Computed values

Within r2SCAN+rVV10, initially bare diamond(100), with symmetric dimers (2×1), after adsorbing 4.0 HF per nm² (1.01 nm² cell) (remark: from a provisional projection; r2SCAN+rVV10's magnetism here may be an artefact) is found to have a mean ICOHP of the intact back bonds to C before the modification (surface C bonded to 1 F of the added atoms) of -12.84 eV and a mean ICOHP of the intact back bonds to C after the modification (surface C bonded to 1 F of the added atoms) of -10.39 eV.